Simulation summary

According to DFT-r2SCAN, the (211) surface of BaAg2O2 [I41/amd] (remark: perhaps lowered by a distortion) has a surface energy σ of 0.7 J m-2.
According to DFT-r2SCAN, TiMoC2 (10-14) [R-3m, #166] has a surface energy σ of 1.4 J m-2.
According to DFT-r2SCAN, NiGaSn (010) [Pnma, #62] (spin polarisation off) has a surface energy σ of 0.9 J m-2.
According to r2SCAN+rVV10, SrAg2SiS4 (100) [I222, #23] has a surface energy σ of 0.5 J m-2.
According to DFT-r2SCAN, BaYCuS3 (130) [Cmcm, #63] has a surface energy σ of 0.5 J m-2.
According to r2SCAN+rVV10, HAsO3 (10-1) [P-1, #2] has a surface energy σ of 0.2 J m-2.
According to DFT-PBEsol, Fe13Ge2 (011) [P-1, #2] has a surface energy σ of 2.5 J m-2.
At the r2SCAN+rVV10 level, the (101) face of (HI)(I2) [P-1, #2] shows a surface energy σ of 0.2 J m-2.
At the DFT-r2SCAN level, the (131) surface of LiV2N3 [C2/m] shows a surface energy σ of 0.7 J m-2.
According to r2SCAN+rVV10, Ba2AlSbS5 (011) [Pnma, #62] has a surface energy σ of 0.4 J m-2.
At the DFT-r2SCAN level, alpha-LiSiON (010) shows a surface energy σ of 0.7 J m-2.
According to r2SCAN+rVV10, Hg3CdS4 (114) [I-42m, #121] has a surface energy σ of 0.4 J m-2.
At the DFT-r2SCAN level, VO (101) [Pmmn, #59] shows a surface energy σ of 1.4 J m-2.
At the r2SCAN+rVV10 level, CuMgInTe3 (010) [Cm, #8] shows a surface energy σ of 0.5 J m-2.
At the r2SCAN+rVV10 level, Bi3SbS6 (10-1) [P2_1/m, #11] shows a surface energy σ of 0.3 J m-2.
At the DFT-r2SCAN level, Ti4Os3Be (104) [P4/mmm, #123] shows a surface energy σ of 2.9 J m-2.
At the r2SCAN+rVV10 level, Rb2AsCl5 (101) [I4mm, #107] shows a surface energy σ of 0.2 J m-2.
According to DFT-r2SCAN, the (102) surface of ZnBeGe2N4 [I-42m] has a surface energy σ of 2.0 J m-2.
According to r2SCAN+rVV10, TlSeS (001) [C2, #5] has a surface energy σ of 0.3 J m-2.
According to DFT-r2SCAN, HfTa3Ga2 (113) [Fmm2, #42] has a surface energy σ of 2.5 J m-2.
According to DFT-r2SCAN, tetragonal InTe (321) [I4/mcm, #140] has a surface energy σ of 0.2 J m-2.
According to DFT-r2SCAN, Ti3SbN (010) [Cmcm, #63] has a surface energy σ of 1.3 J m-2.
According to DFT-r2SCAN, CaZr2Ir2 (101) [I4/mmm, #139] has a surface energy σ of 1.5 J m-2.
At the DFT-r2SCAN level, Mn3Pd7 (40-1) [C2/m, #12] shows a surface energy σ of 1.8 J m-2.
At the DFT-r2SCAN level, cubic Laves phase ThRu2 (331) shows a surface energy σ of 1.8 J m-2.
At the DFT-r2SCAN level, Ti2AsH (130) [Cmcm, #63] shows a surface energy σ of 1.2 J m-2.
According to DFT-r2SCAN, α-BaCu4S3 (001) has a surface energy σ of 0.5 J m-2.
According to DFT-r2SCAN, α-Si3N4 (10-12) has a surface energy σ of 2.9 J m-2. Experiment gives Si3N4 (phase not stated) a mean surface energy of 1.8 J/m² (powder, clean, not oxidised).
At the r2SCAN+rVV10 level, CdSbAs (111) [C2, #5] shows a surface energy σ of 0.6 J m-2.
According to DFT-r2SCAN, cubic Laves phase ThMg2 (110) has a surface energy σ of 1.1 J m-2.
At the DFT-r2SCAN level, Zr2Ga (001) [I4/mcm, #140] shows a surface energy σ of 1.9 J m-2.
At the DFT-r2SCAN level, LiAgO2 (100) [P2_1/c, #14] shows a surface energy σ of 0.9 J m-2.